{"formula": "ScV3B8", "sg": "P6/mmm", "xc": "WC", "DOS within ~0.4 eV of EF [states/eV per atom]": 0.307}
{"formula": "Al3PAsSb", "sg": "Cm", "xc": "PBEsol", "remark": "doubtful", "static k value": 12.1}
{"formula": "ordered Cd0.4Zn0.6S0.4Se0.6", "sg": "Imm2", "case": "(001) biaxial strain, ε = +1.5%", "xc": "Stillinger-Weber (force field)", "strain-induced change in total energy [meV per atom]": 3.463, "⟨σ∥⟩ (tension positive) [GPa]": 1.578}
{"formula": "Hf2TiSe4Te2", "sg": "C2/m", "xc": "rVV10", "lowest zone-centre optic mode frequency (negative when imaginary) [cm^-1]": 47.44}
{"formula": "VTa3", "sg": "P4/mmm", "xc": "r²SCAN", "cell volume per atom [Å3/atom]": 17.0}
{"formula": "TlScF6", "sg": "R-3", "case": "uniaxially strained by +1.2% along [0001]", "xc": "r²SCAN", "remark": "without LO-TO splitting", "highest optical phonon frequency at Γ [cm^-1]": 578}
{"formula": "AlNbO4", "sg": "P21212", "xc": "PBEsol", "aggregate shear-wave velocity VS [km s⁻¹]": 4.542, "θD from the mean sound velocity [K]": 696.8}
{"formula": "Cs2TeO4", "sg": "I4/mmm", "xc": "SevenNet-l3i5 (machine-learned potential)", "remark": "doubtful: it relaxed to a cell whose proportions differ from the given one's by over 8%; without LO-TO splitting", "highest optical phonon frequency at Γ [cm^-1]": 673}